Simulation summary

- elementary step *SiCl + *H → *HCl + *Si on the Ni-terminated (100) surface of δ-phase Ni2Si (b < a < c setting): harmonic transition-state theory on rev-vdW-DF2 (remark: this method missed its lab check on barriers) 200 °C forward rate constant per site at unit coverages, log10(k/s⁻¹) 0.1, 300 °C forward rate constant per site at unit coverages, log10(k/s⁻¹) 2.3, 400 °C forward rate constant per site at unit coverages, log10(k/s⁻¹) 3.9
- reaction TaCp(CO)4(g) + 2/3 Si3H8(g) → TaSi2(s) + 5/2 C2H4(g) + 4 CO(g) + 1/6 H2(g): RPBE//rev-vdW-DF2 (remark: this method missed its lab check, putting depositions too far uphill) reaction energy (electronic) 1.45 eV, reaction free energy at 200 °C with each gas at 1 bar -1.88 eV, reaction free energy at 300 °C with each gas at 1 bar -2.58 eV, reaction free energy at 400 °C with each gas at 1 bar -3.26 eV
- W(CO)6(ads) on bare α-phase Al2O3(0001), molecularly adsorbed at 0.73 per nm²: ωB97M-V//r2SCAN+rVV10 (remark: not checked against measurements) adsorbate binding energy Eb (more negative = stronger binding) -1.29 eV
- amorphous HfO2 with 6.7 OH per 100 Å² of surface, reaction O-H* + Hf(NMe2)4 → O-Hf(NMe2)3* + HNMe2 (Hf(NMe2)4 = tetrakis(dimethylamido)hafnium) at a full inhibitor layer of hexamethyldisilazane (bound by SiMe3(NHSiMe3) + H* → SiC3H9* + SiC3H11N; 2.5 per nm²), A = 1.19 nm² per cell: HSE06-D3(BJ)//r2SCAN+rVV10 (remark: not checked against measurements; a surface atom is drawn up, over an unknown barrier; one patch of a glass that a learned potential made) ΔEr for forming the adsorbed products from the non-interacting reactants -0.60 eV, reaction energy including product desorption, relative to the separated reactants -0.22 eV
- gaseous BMe2(OH), name: hydroxydimethylborane: r2SCAN-D4//ωB97X-D3(BJ) (remark: not checked against measurements) vertical ionization energy 10.42 eV, adiabatic ionization energy 9.58 eV
- InGaZnO4 in a low-density amorphous state at 5.24 g/cm³, O atom (neighbours Ga at 1.84 Å (which has 4 O), Ga at 1.89 Å (4 O), Zn at 2.01 Å (5 O); 2.53 Å from the defect) at an O vacancy holding one H (charge -1; as H on metal; the missing O was bonded to 2 In and 1 Ga; nearest metals In at 1.6 Å, In at 2.0 Å, In at 2.9 Å, In at 3.5 Å and Ga at 3.5 Å): LAK on r2SCAN geometries (remark: such values missed their lab check; a learned potential made the glass; metals trap two of the electrons, and in HSE06 such forms are almost never as stable as charge +1) nuclear quadrupole coupling constant C_Q of ¹⁷O 4.42 MHz, η (EFG) 0.40
- gas-phase dissociative electron attachment e⁻ + Si(NMe2)(OEt) → Si(NMe2)⁻ + OEt: PBE0-D3(BJ)//ωB97X-D3(BJ) (remark: not checked against measurements; a ground state's spin is unsure; a structure keeps a stray imaginary mode) 0 K thermochemical threshold energy 4.08 eV
- reaction Ru(Me-amd)(CO)* → Ru(CO)* + Me-amd* on Ru(0001) precovered with 9.8 O per nm², 1.02 nm² cell, Me-amd: N,N'-dimethylacetamidinate: harmonic transition-state theory on rev-vdW-DF2 (remark: this method missed its lab check on clean surfaces' barriers; DFT didn't follow the whole path) log₁₀ of the forward rate constant kf (s⁻¹) at 200 °C -1.2, log₁₀ of the forward rate constant kf (s⁻¹) at 300 °C 0.8, log₁₀ of the forward rate constant kf (s⁻¹) at 400 °C 2.3, log10 of the reverse rate constant in s⁻¹ at 300 °C, per site at unit coverages 3.5
- dissociative electron capture by gaseous SeO2(OH) to give SeO(OH)⁻ and atomic oxygen: r2SCAN-D4//ωB97X-D3(BJ) (remark: not checked against measurements) 0 K thermochemical threshold energy 1.50 eV
- SiI* dissociation to I* and Si* on Si-terminated IrSi(011) (indexed with b < a < c): rev-vdW-DF2 (remark: not checked against measurements; an adsorbate has partly split) energy change of the surface reaction, each species adsorbed on its own -0.17 eV
- 4H-silicon carbide, scandium dopant on a silicon site, lowest formation energy configuration for each q: HSE06 hybrid DFT (remark: not checked against measurements) change in defect formation energy at -1.5% volumetric strain under hydrostatic deformation, charge state 0 202 meV, change in defect formation energy at +1.5% volumetric strain under hydrostatic deformation, charge state 0 -199 meV, formation energy at -2% (001) biaxial strain relative to the unstrained crystal, q = 0 544 meV, formation energy at +2% (001) biaxial strain relative to the unstrained crystal, q = 0 -575 meV, formation energy at -1% strain under [100] uniaxial stress relative to the unstrained crystal, charge state 0, energetically most favourable orientation 100 meV, formation energy at +1% strain under [100] uniaxial stress relative to the unstrained crystal, charge state 0, energetically most favourable orientation -122 meV
- a free-standing (110) film of 8 cation layers cut from polar orthorhombic (Pca21) ZrO2, polar axis c, with 3 NH3 taken up on each face per 37 Å² cell: r2SCAN+rVV10 (remark: not checked against measurements; some molecules are loosely bound and turn easily; sensitive to the arrangement of H; the k-mesh can miss a band edge) EA (bulk band edge, mean of both faces) 1.06 eV
- gas-phase dissociation GeHMe2Cl⁻ → GeHMeCl⁻ + CH3: ωB97M-V//ωB97X-D3(BJ) (remark: not checked against measurements; the ion is at best metastable; a dipole-bound anion wouldn't show in this basis) dissociation energy D_0 1.08 eV
- wurtzite AlN with Ca on 8.33% of the cation sites and Hf on 8.33% of the cation sites, (0001) film at -3% biaxial strain, one quasi-random Al40Ca4Hf4N48 cell: DFT-LDA (remark: not checked against measurements) cell length a 3.090 angstrom, lattice parameter c 5.125 angstrom
- hydrogenated amorphous silicon carbonitride (SiCN:H) with 39% H (modelled as Si36N22C28H54), reaction Si-CH3 + NH3 → Si-NH2 + CH4 of one molecule with one Si-CH3 bond, at one 1.87 Å bond picked as typical, with the attacked Si bonded to 1 N and 3 C, and the leaving C to 3 H and 1 Si at angles of 105°, 113° and 116° to the bond: r2SCAN+rVV10 (remark: this method missed its lab check on reaction energies; the glass is a bond-switching model) Gibbs energy of reaction ΔrG (25 °C, by-product as a free gas, all partial pressures 1 bar) -0.78 eV, Gibbs energy of reaction ΔrG (400 °C, by-product as a free gas, all partial pressures 1 bar) -0.74 eV, Gibbs energy of reaction ΔrG (900 °C, by-product as a free gas, all partial pressures 1 bar) -0.67 eV
- aqueous cleavage of the Si-O bond of SiH3-OSiH3 (a cluster model of hydrogen silsesquioxane) by acid hydrolysis with H3O⁺, with 3 extra explicit water molecules and 1 M etchant, via an associative route: r2SCAN-D4/SMD//B3LYP-D4 (remark: this method missed its lab check; no saddle was found, so a constrained structure stands in for it; in ωB97M-V/SMD it lies below a neighboring minimum, so is no barrier from that side; probably too high, as the hydronium must stay beside the bond) first transition-state free energy referenced to the reactants at infinite separation (silicon–oxygen bond formation, 25 °C) 71.3 kJ/mol
- an isolated pair of neutral N and Cs atoms, lowest electronic state found: scalar-relativistic r2SCAN highest occupied molecular orbital energy at a separation of 0.5 Å -3.41 eV, highest occupied molecular orbital energy at a separation of 0.6 Å -3.09 eV, highest occupied molecular orbital energy at a separation of 0.7 Å -2.53 eV, highest occupied molecular orbital energy at a separation of 0.8 Å -4.05 eV, highest occupied molecular orbital energy at a separation of 0.9 Å -5.91 eV, highest occupied molecular orbital energy at a separation of 1 Å -5.66 eV
- MoOI3 adspecies on the Si termination of tetragonal MoSi2(112): r2SCAN+rVV10//rev-vdW-DF2 (remark: the same calculation in rev-vdW-DF2 missed its lab check; some starts fell apart, so it may be short-lived) adsorption energy ΔE_ads (exothermic negative) -4.38 eV, formation energy relative to Mo(s), HI(g), H2O(g) and H2(g) -5.21 eV
- formation of surface-bound Al(CH3)2 and acac fragments from Al(acac)(CH3)2 adsorbed on the Al/Rh-terminated (110) facet of RhAl, acac: acetylacetonate: RPBE//rev-vdW-DF2 (remark: this method puts whole depositions too far uphill) energy change of the surface reaction, each species adsorbed on its own 0.42 eV
- gas-phase dissociative ionization e⁻ + BuPO3H2 → CH3CH2CH2CH2PO2OH⁺ (rearranged) + H + 2 e⁻, parent molecule: butylphosphonic acid: r2SCAN-D4//ωB97X-D3(BJ) (remark: not checked against measurements) 0 K thermochemical threshold energy 12.10 eV
- ZB AlN containing 16.7% calcium and 8.33% tantalum (cation basis), zero stress, one Al36Ca8Ta4N48 special quasirandom structure (SQS): GGA-PBEsol (remark: not checked against measurements) cell length a 4.544 angstrom
- Ruddlesden-Popper Sr3Ti2O7 with 2 Sr replaced by Pb per 2 formula units, lowest-energy config. found, stress = 0, SG P-1: r2SCAN+rVV10 (remark: not checked against measurements) largest oxygen shift from the ideal position 0.35 angstrom
- the aqueous equilibrium [Rh(OH)(H2O)5]²⁺ ⇌ [Rh(OH)2(H2O)4]⁺ + H⁺: LC-ωPBE-D3(BJ)/SMD//B3LYP-D4 with no outer waters and a literature proton hydration energy (remark: the same calculation in ωB97M-V/SMD missed its lab check; the method's mean absolute error on like measurements is 4.1 log units) acid dissociation constant (pKa) at 25 °C 2.2
- gas-phase dissociation La(OMe)3⁺ → La(OMe)2 + OCH3⁺ (rearranged): ωB97M-V//ωB97X-D3(BJ) (remark: not checked against measurements) dissociation energy D_0 3.56 eV
- H interstitial in 1:3:6 (In:Ga:Zn) amorphous In-Ga-Zn oxide, q = +1, O–H group with O–Zn = 1.96, 2.00, 2.21 Å and H···O = 1.97 Å to the next O: r2SCAN meta-GGA (remark: a learned potential made the glass; this method's wavenumbers just missed their lab check) harmonic O–H stretch wavenumber 3480 1/cm, O–H bond distance 0.979 angstrom, Bader atomic charge of H 0.60 e
- SiH(NMe2)3 adsorbed on bare bixbyite Y2O3(111), coverage 0.52 per nm², intact: rev-vdW-DF2//r2SCAN+rVV10 (remark: not checked against measurements; at best metastable, as a reacted form is lower in r2SCAN+rVV10) adsorbate binding energy Eb (more negative = stronger binding) -1.41 eV
- the gas-phase dissociative ionization e⁻ + GaH2Et → GaH2 + C2H5⁺ + 2 e⁻: ωB97M-V//ωB97X-D3(BJ) (remark: not checked against measurements) 0 K thermochemical threshold energy 10.99 eV
- ScF3(100) surface at its five-coordinated site, top Sc atom (originally bonded to 5 F) carrying 2 OCH3 (the surface has 2 F fewer), surface area of 1.62 nm² per cell: r2SCAN+rVV10 Sc Bader charge 2.22 e, total Bader charge of the ligands -1.30 e, outward relaxation of the Sc atom 0.00 angstrom, d_min(Sc–surface) 2.00 angstrom, no. of Sc-surface bonds left 4
- gas-phase bond fission of SbHCl yielding SbCl + H: r2SCAN-D4//ωB97X-D3(BJ) (remark: not checked against measurements) 0 K bond dissociation energy 2.49 eV
- the aqueous conversion of [Ce(OH)2(H2O)5]⁺ (distorted capped trigonal prismatic, doublet) to [Ce(OH)2(H2O)4]⁺ (octahedral, doublet), balanced by liquid water: r2SCAN-D4/SMD//B3LYP-D4 with no outer waters (remark: not checked against measurements; Ce's f orbital was held fixed, which can move it by several kJ/mol) standard Gibbs free energy change at 25 °C -0.7 kJ/mol
- reaction Ti(NH2)CpCl2* → TiCpCl2* + NH2* on N/Ti-terminated TiN(100): optB88-vdW//rev-vdW-DF2 (remark: the same calculation in rev-vdW-DF2 missed its lab check) activation energy from the adsorbed reactant 0.78 eV
- gallium zinc oxide (amorphous, 1 Ga per 2 Zn), O atom (bonded to 1 Ga and 3 Zn; 3.07 Å from the defect) at an O vacancy (charge 0; the missing O was bonded to 2 Ga and 2 Zn; nearest metals Ga at 1.6 Å, Ga at 1.7 Å, Zn at 2.6 Å, Zn at 2.8 Å and Zn at 3.3 Å): r2SCAN meta-GGA (remark: such values missed their lab check; a learned potential made the glass; includes a lasting rearrangement of the glass) nuclear quadrupole coupling constant C_Q of ¹⁷O 2.58 MHz, η (EFG) 0.71